Simulation summary

gas-phase dissociative ionization e⁻ + NEt → H2CN⁺ (rearranged) + CH3 + 2 e⁻, parent molecule: ethylnitrene by r2SCAN-D4//ωB97X-D3(BJ) (remark: not checked against measurements) → 0 K thermochemical threshold energy 8.55 eV
α-quartz SiO2 [P3221], vacancy of O next to a vacancy of O, charge +1, spin 1/2, about C1 symmetry, nucleus: O with 2 Si at 1.61 to 1.64 Å, 1.64 Å from the atom with the most spin, the lower in isotropic coupling's size of 2 such by DFT-HSE06 (remark: this charge is never the stable one) → smallest-magnitude principal value of the ¹⁷O hyperfine tensor -8.75 MHz, ¹⁷O A-tensor eigenvalue of intermediate magnitude -10.1 MHz, ¹⁷O A-tensor eigenvalue of largest magnitude -41.6 MHz, core correction A$_{1c}$ to the ¹⁷O Fermi-contact hyperfine coupling 8.34 MHz
the transition state of the gas-phase ligand exchange WO2Cl2 + AlH3 → WH(O)2Cl + AlH2Cl, singlet path, step 2 of 2 by ωB97X-D3(BJ) → aluminum–chlorine distance for the bond that the reaction forms 2.22 Å, Mayer bond order (MBO) of the Al–Cl bond created during the reaction 0.80
Si–H bond cleavage in Si(SiH$_{3}$)$_{2}$F-H (Si cluster model) by H2O in aqueous solution, 3 additional explicit water molecules, pure water, associative mechanism by r2SCAN-D4/SMD//B3LYP-D4 (remark: this method missed its lab check) → free energy of the pre-reaction complex with respect to the isolated reactants at 25 °C 17.9 kJ mol⁻¹, ΔG of the adduct intermediate with respect to the separate reactants at 25 °C 57.0 kJ mol⁻¹, G(TS2) − G(separated reactants) for the Si–H bond-breaking and H-transfer step at 25 °C 53.8 kJ mol⁻¹, product-complex free energy at 25 °C, referenced to the free reactants -68.6 kJ mol⁻¹
bare AlN(10-10), C atom (bonded to 3 H and In, and to Al of the surface; one of 2 alike) of intact adsorbed InMe3, coverage 1.08 per nm² by PBEsol ΔSCF on r2SCAN+rVV10 geometries (remark: its lab check passed, but had no case like this; partly dissociated, with a bond stretched by over 18%; at best metastable, as a reacted form is lower) → C 1s core-level binding energy (CLBE, from the surface's pre-adsorption vacuum level, aligned to one measured peak) 288.72 eV
MgO(100) at zero adsorbate coverage, reaction Mg* + BBr3(g) → [1 B in Mg's place, with 1 Br adsorbed]* + MgBr2(g) at a top Mg atom (originally bonded to 5 O), simulation cell with a 1.41 nm² cross-section parallel to the surface by HSE06-D3(BJ)//r2SCAN+rVV10 (remark: not checked against measurements) → ΔE$_{rxn}$ of the conversion 0.14 eV
gaseous V(NEtMe)4, name: tetrakis(ethylmethylamido)vanadium by ωB97M-V without VV10//ωB97X-D3(BJ) (remark: not checked against measurements) → isotropic static electronic polarizability 34.5 Å^3
theta-TaN [P$\bar{6}$m2, No. 187], $\mathrm{C_{N}}$ by DFT-PBEsol (remark: not checked against measurements) → minimum principal component of the elastic dipole tensor (positive = expansive) 2.0 eV, intermediate principal elastic dipole component (sign convention: positive = expansive) 3.6 eV, elastic dipole tensor, max. principal value (> 0 for expansion) 3.6 eV
low-density non-crystalline InGaZnO$_{4}$ (mass density 5.24 g/cm³), O atom (bonded to 3 In; 3.59 Å from the defect) at an O vacancy holding two H (charge +2; as one H on metal and a hydroxyl; the missing O was bonded to 2 Ga and 1 Zn; nearest metals Ga at 1.8 Å, Zn at 2.0 Å, Ga at 2.7 Å, Zn at 3.1 Å and Zn at 3.6 Å) by HSE06 on r2SCAN geometries (remark: such values missed their lab check; a learned potential made the glass) → ¹⁷O C_Q 6.06 MHz
the reaction SiH* → H* + Si* on Mo(110) precovered with 10.7 O per nm², 1.12 nm² cell by harmonic transition-state theory on optB88-vdW//rev-vdW-DF2 (remark: the same calculation in rev-vdW-DF2 missed its lab check on clean surfaces' barriers; the layer has a lower arrangement that the search missed; the barrier may be far too high, as the path may not begin at the reactant's lowest pose; the layer rearranges into a higher form than its reference, and a lower one may exist; the saddle is mainly another motion than the bond's breaking) → log10(k$_{1}$/s⁻¹), forward step, T = 200 °C 7.4, log10(k$_{1}$/s⁻¹), forward step, T = 300 °C 8.4, log10(k$_{1}$/s⁻¹), forward step, T = 400 °C 9.1
W substituting for one Ni atom at a depth of 3.3 Å in Ni/Si-terminated NiSi(010), shortest axis b, longest axis c by rev-vdW-DF2 → height of the tungsten atom over the uppermost atoms of the pristine surface -3.23 Å, off-site relaxation distance of tungsten 0.22 Å, nearest W–Si separation 2.39 Å, nearest W–Ni separation 2.69 Å, Bader net atomic charge Q(W) 0.05 e, maximum atomic displacement d$_{max}$ in the host 0.24 Å
2H-MoSe$_{2}$ [P6$_{3}$/mmc, No. 194], $\mathrm{Sn_{Mo}}$, μ$_{i}$ = μ$_{i}$(pure element) for every species by r2SCAN+rVV10 with HSE06 band edges (remark: not checked against measurements) → formation energy (E$_{F}$ = E$_{g}$/2) 4.13 eV, favored charge state for the Fermi level at the gap center -1 e
HN(CH$_{3}$)$_{2}$* ⟶ CH$_{3}$NHCH$_{2}$* + H* at the Si-terminated (011) facet of RhSi (MnP structure type, lattice constants b < a < c) by rev-vdW-DF2 (remark: not checked against measurements) → reaction energy for separately adsorbed reactants and products 0.56 eV
reaction EtCpH* → (EtCp)* + H* on Al/Co-terminated CoAl(110), EtCpH: 1-ethylcyclopentadiene by harmonic transition-state theory on RPBE//rev-vdW-DF2 → log10(k$_{1}$/s⁻¹), forward step, T = 200 °C 10.4, log10(k$_{1}$/s⁻¹), forward step, T = 300 °C 11.1, log10(k$_{1}$/s⁻¹), forward step, T = 400 °C 11.6, 300 °C reverse rate constant per site at unit coverages, log10(k/s⁻¹) 5.4, log10 of the probability of reaction per surface impingement from the gas at 300 °C -5.7
single Mn atom on freestanding monolayer h-BN with a tetravacancy (one B and its three nearest neighbours missing), adsorbed state, relaxed by r2SCAN+rVV10 → QTAIM charge of Mn 0.62 e, m$_{Hirshfeld}$(Mn) 3.28 μB, spin moment of the whole cell (N↑ − N↓) 3 μB, d$_{min}$(Mn–B) 1.99 Å, d$_{min}$(Mn–N) 2.28 Å
aqueous cleavage of the Si-O bond of SiF2-O in the ring SiF2O(SiH2O) (a cluster model of strained SiO2) by F⁻, 3 added explicit waters, c(etchant) = 1 mol/L, along the associative path by ωB97M-V/SMD//B3LYP-D4 (remark: this method missed its lab check; rough, as its top isn't a saddle) → in vacuo electronic energy contribution to the free energy of activation at 25 °C -30.1 kJ mol⁻¹, ΔΔG‡_solv (continuum model, 25 °C) 7.9 kJ mol⁻¹, ZPE correction to the activation free energy at 25 °C 8.8 kJ mol⁻¹, thermal enthalpy component of the free energy barrier at 25 °C 1.4 kJ mol⁻¹, -TΔS term in the Gibbs free energy barrier at 25 °C 50.9 kJ mol⁻¹
dissociation of gas-phase VOBr$_{2}$⁺ into VOBr⁺ and Br by ωB97M-V//ωB97X-D3(BJ) (remark: not checked against measurements; unsure, as CCSD(T) disagrees) → dissociation energy at 0 K 2.10 eV
amorphous multicomponent oxide with In, Ga and Zn cations in a mole ratio of 2:2:1, O atom (bonded to 1 In, 1 Ga and 1 Zn at 1.85 to 2.10 Å), non-defective cell, melt-quench realization 3 by HSE06 on r2SCAN geometries (remark: such values missed their lab check; a learned potential made the glass) → ¹⁷O C_Q 5.23 MHz
unsupported 2-cation-layer Hf$_{0.5}$Zr$_{0.5}$O$_{2}$ (010) slab cleaved from the centrosymmetric orthorhombic Pbcn phase, indexed with a = 4.9 Å, b = 5.7 Å, c = 5.2 Å, alternating Hf/Zr layers, no adsorbates by HSE06 on r2SCAN+rVV10 geometries (remark: not checked against measurements; it may have no barrier to the lower form; only metastable) → surface formation energy (mean of both faces) 2.36 J/m², energy with respect to the bulk monoclinic (P21/c) phase 1985.2 meV per cation, absolute electrostatic potential energy difference between the vacuum regions on either side of the slab 0.32 eV
the gas-phase dissociative ionization e⁻ + [NbF5]2 → NbF5⁺ + NbF5 + 2 e⁻ by r2SCAN-D4//ωB97X-D3(BJ) (remark: not checked against measurements) → 0 K thermochemical threshold energy 14.14 eV
an O vacancy with added H near the interface of amorphous SiO2 on amorphous InGaZnO4 (model 2), 1.2 Å into the amorphous InGaZnO4 from interface 1 by HISS (remark: one site in one model; shallow levels aren't counted; the passivant doesn't stay bonded at the defect; the defect moves or rebonds away from this site; its depth differs with its charge) → stable charge state q for any E$_{F}$ in the a-InGaZnO$_{4}$ gap 3 e
nitrogen incorporated in place of oxygen in an amorphous oxide of In, Ga and Zn in the atomic ratio 4:2:3, net defect charge -1, nitrogen as nitride, bound to zinc at 1.92 Å and to three indium atoms at 2.09, 2.15 and 2.18 Å by DFT-r2SCAN (remark: a learned potential made the glass) → highest defect-mode frequency in the harmonic, fixed-host approximation 618 cm⁻¹, Bader charge on that N atom -1.49 e
amorphous Ir80B20, melt-quenched by r2SCAN on PBEsol geometries (remark: a learned potential made the glass) → rough Ir-derived fraction of the atom-projected DOS at the Fermi level 99 %, rough B-derived fraction of the atom-projected DOS at the Fermi level 1 %
interstitial O in non-crystalline In-Ga oxide of metal ratio In:Ga = 1:5, where at net charge 0 the defect is a peroxide dumbbell, its two O ends bound to Ga at 1.93/2.01 Å and 1.94/2.18 Å respectively by DFT-r2SCAN (remark: a learned potential made the glass; not checked against measurements, and a related check on crystals missed; a single hole may be bound too weakly; one site in one model) → (0/1−) CTL below the CBM 0.89 eV, (1−/2−) CTL below the CBM 1.61 eV, (0/1−) CTL above the VBM 1.17 eV, (1−/2−) CTL above the VBM 0.46 eV
hydroxylated α-Al2O3(0001), with 15.3 bridging OH per nm², Al atom (in CH3Al; bonded to C, and to 3 O of the surface) of the adsorbed product of the step O-H* + O-AlMe2* → (O)2AlMe* + CH4 (earlier: AlMe3 monomer binds at O-H and loses Me as CH4), coverage 0.73 per nm² by r2SCAN ΔSCF on r2SCAN+rVV10 geometries (remark: its lab check passed, but had no case like this; its calibration, in a metal, may not carry over; the product may have lower forms) → Al 2p3/2 core-level binding energy (CLBE, from the surface's pre-adsorption vacuum level, aligned to one measured peak) 77.39 eV
Co segregated at the Σ5 (210)[001] symmetric tilt grain boundary in fcc Rh, 1 solute atom per 0.81 nm² by DFT-PBEsol (remark: the same calculation in r2SCAN missed its lab check) → E$_{seg}$ at the most favorable segregation site, relative to a substitutional site in bulk Rh (negative if bound) -0.27 eV
4H-SiC, $\mathrm{Zr_{C}}$, 4H polytype, C k site, charge state +1, 1 unpaired electron, Zr relaxed off-site, free-carrier scattering neglected, defect concentration 1×10²⁰ cm⁻³ by r2SCAN + T-matrix and Boltzmann transport (remark: this method missed its lab check on dopants that give free carriers; the defect's scattering is probably a little low; leaves out scattering by the defect's spin or reorientation) → 300 K lattice thermal conductivity k$_{⊥c}$ 136 W m-1 K-1, c-axis lattice thermal conductivity κ$_{L}$ at 300 K 128 W m-1 K-1
trigonal V$_{2}$N [P$\bar{3}$1m, No. 162], Co diffusion by exchange with a vacancy, on the V sublattice, in a pair with one V vacancy by PBEsol on r2SCAN geometries (remark: not checked against measurements; a lower path may be missing; activation energies built on it missed their lab check) → in-plane migration barrier, (001) plane 2.76 eV, upper bound on the migration barrier for three-dimensional diffusion 2.83 eV, peak energy of the highest impurity–vacancy exchange step, measured from the most strongly bound impurity–vacancy pair 2.32 eV
the gas-phase dissociative ionization e⁻ + Mo(NtBu)(OH) → Mo(NtBu)⁺ + OH + 2 e⁻ by PBE0-D3(BJ)//ωB97X-D3(BJ) (remark: not checked against measurements) → 0 K thermochemical threshold energy 10.87 eV
gas-phase ion-pair formation e⁻ + ZrCp(NH2) → ZrCp⁺ + NH2⁻ + e⁻ by B2GP-PLYP-D3(BJ)//ωB97X-D3(BJ) (remark: not checked against measurements) → 0 K thermochemical threshold energy 9.21 eV
tin–antimony neutral-atom pair in isolation, lowest-energy electronic solution found, vs. two non-interacting atoms by scalar-relativistic Hartree-Fock (remark: not checked against measurements) → interaction energy at a separation of 1.4 Å 54.37 eV, interaction energy at a separation of 1.5 Å 36.47 eV, interaction energy at a separation of 1.6 Å 24.51 eV, interaction energy at a separation of 1.8 Å 10.77 eV, interaction energy at a separation of 2 Å 4.306 eV, interaction energy at a separation of 2.2 Å 1.446 eV
the aqueous cleavage of the Ge-N bond of Ge(OH)3-NHGe(OH)3 (a cluster model of the oxidised surface of a nitride of Ge) by HF with H3O⁺, 3 further explicit waters, etchant at 1 mol/L, its parts already together, associative path by B3LYP-D4/C-PCM (remark: this method missed its lab check) → Gibbs free energy at 25 °C of the upper point relative to the lower point (points taken from the ωB97M-V barrier) 26.7 kJ mol⁻¹